First-principles data

According to r2SCAN, an O atom (neighbours Ga at 1.85 Å (which has 4 O), Ga at 1.85 Å (4 O), In at 2.21 Å (5 O); 3.04 Å from the defect) at an O vacancy (charge +1; the missing O was bonded to 1 In and 3 Zn; nearest metals Zn at 1.9 Å, Zn at 2.1 Å, In at 2.1 Å, Zn at 2.5 Å and Ga at 3.3 Å) in amorphous InGaZnO4 (remark: a learned potential made the glass; it may ionize in a larger cell; this form is never the stable one in HSE06) has a net s spin on the atom (in its PAW sphere) of 0.004 electrons and a net p spin on the atom (in its PAW sphere) of 0.033 electrons.